DFT results

YSc4N5 (R-3m), Si substituting for N (site 2 of 3), 1 in 15 by DFT-PBEsol → substitution energy 6.22 eV
MgCdZn2S4 (R3m, No. 160), P substitutional on S (next to 1 Mg and 3 Zn), 25% P-doped by PBE+D3 (remark: doubtful) → total spin magnetic moment of the cell 0.184 Bohr magnetons, largest local magnetic moment (spin contribution) 0.079 Bohr magnetons
zincblende ZnS (F-43m, No. 216), neutral interstitial H, 32-atom supercell by DFT (LDA) → total spin magnetic moment of the cell 0.993 Bohr magnetons, largest local magnetic moment (spin contribution) 0.342 Bohr magnetons
Na2HgO2(1 0 0) slab (I4/mmm, No. 139), slab thickness = 5.2 Å by DFT-PBE → surface formation energy 0.63 J m-2
Hf2TiCN2 (P-3m1, No. 164), neutral vacancy on the Hf sublattice, 24-atom supercell by DFT-PBE → density of states within about 0.4 eV of the Fermi energy 0.282 states/eV per atom
IrRu2NiGe2 (P-4m2, No. 115) by DFT-PBE → average volume per atom 14.2 Å³/atom
ordered Rb0.5Na0.5O (Pmmn, No. 59) by DFT-PBEsol → average volume per atom 17.3 Å³/atom
SrCaTiSnO6 (Pmmm, No. 47) by rigid-ion Morse (force field) → average volume per atom 12.5 Å³/atom
wurtzite MgSe (P63mc, No. 186) by optB88-vdW (remark: doubtful: it includes the strain energy of another functional's geometry) → heat of formation -1.41 eV per atom [observed: MgSe (NaCl type (B1), Fm-3m): formation enthalpy = -272 kJ/mol, or -1.41 eV/atom (298 K)]
AlIn3Ga2P2Sb4 (C2, No. 5) by DFT-PBEsol → bulk elastic modulus 54 GPa
AlGaB3N2P3 (Cm) by DFT (LDA) → crystallographic density Dx 3.532 g/cc, ⟨dNN⟩ 1.767 Å, cell length a 19.28 Å, lattice parameter b 3.015 Å, lattice parameter c 4.135 Å, interaxial angle β in the conventional cell 102.0 deg
ordered NiGe0.5Si0.5(0 1 0) slab (Pmc21, No. 26), slab thickness = 5.6 Å by DFT-PBE → WF 4.21 eV